DFT results

Formula & System & Theory & Remark & Net s spin on the atom (in its PAW sphere) [electrons] \\
\hline
low-density amorphous InGaZnO$_4$ (5.24 g/cm³) & H atom (neighbours Zn at 1.75 Å (which has 2 O), In at 1.90 Å (3 O); nearest O at 2.53 and 2.93 Å) at an O vacancy holding one H (charge 0; as H on metal; the missing O was bonded to 2 In, 1 Ga and 1 Zn; nearest metals Zn at 1.7 Å, Ga at 1.9 Å, In at 2.3 Å, In at 2.6 Å and In at 3.9 Å) & HSE06 on r²SCAN geometries & a learned potential made the glass; this form is never the stable one in HSE06 & 0.029 \\